Calculated properties

Within r2SCAN+rVV10, VSbS3 in R-3 is found to have a bulk modulus of 37 GPa.
GaTe3 in P-3m1, no. 164 was studied in r2SCAN+D4, where its bulk modulus equals 29 GPa.